Simulation summary

According to r2SCAN+rVV10, a single Mo adatom on Si(100)-(2×1), with one Cl on each dimer atom has a nearest Si neighbor distance in the transition-state geometry of the most favorable hop of 2.45 Å, an elevation above the unadsorbed surface's outermost atom at the activated state of the easiest hop of -1.92 Å and an abs(m_s) of the adatom from Hirshfeld partitioning, saddle point of the lowest-barrier hop of 2.98 μB.